1. Mg5S4Te (#119), under biaxial strain of +1.5% in the (001) plane: hybrid DFT (HSE06) computed direct gap Eg,dir 2.931 eV, E(ε) − E(0) 1.505 meV atom⁻¹, mean in-plane stress (negative in compression) 0.650 GPa
2. GaB3PAs3 (#8): PET-OMat-S (machine-learned potential) formation energy from the elements 0.0 eV/atom
3. BaAl2O4 (Ama2), +2% biaxial strain in the (001) plane: DFT-PBEsol (remark: without LO-TO splitting) highest optical phonon frequency at Γ 893 cm⁻¹
4. CdScCsBr6 (#149), in the CsScCdCl6 lattice: DD-r2SCANH computed direct gap Eg,dir 5.908 eV
5. Ca3Na3AsSb2 (#189): hybrid DFT (HSE06) min. optical phonon freq. at Γ (imag. as negative) 73.92 cm⁻¹
6. TeS2 (C2): rev-vdW-DF2 cell volume per atom 26 Å³ per atom
7. Pt7Te (#225): vdW-DF3-opt1 Hill-averaged Poisson ratio 0.442, speed of sound (longitudinal, polycrystalline) 3.765 km s⁻¹, polycrystalline transverse sound velocity 1.215 km s⁻¹, Debye temperature from elastic constants 163.1 K
8. NbTl2FrS4 (#121), ε_[110] = +1.6%, uniaxial: DFT (r2SCAN) computed direct gap Eg,dir 2.810 eV